| Crystal | System | Method | Remark | ¹⁷O hyperfine coupling (A_xx + A_yy + A_zz)/3 [MHz] | b(¹⁷O) in A∥ = a + 2b [MHz] | ¹⁷O quadrupolar coupling constant C_Q [MHz] | Spin density integrated over the atom's Voronoi cell [electrons] |
|---|---|---|---|---|---|---|---|
| α-quartz SiO2 | Si vacancy (V_{Si}), charge -1, spin 1/2, about C1 symmetry, nucleus: O with 1 O at 1.44 Å and 1 Si at 1.74 Å, part of the defect, 2.92 Å from the atom with the most spin | PBEsol on HSE06 geometries | this charge is never the stable one | -3.66 | -15.7 | -18.8 | 0.090 |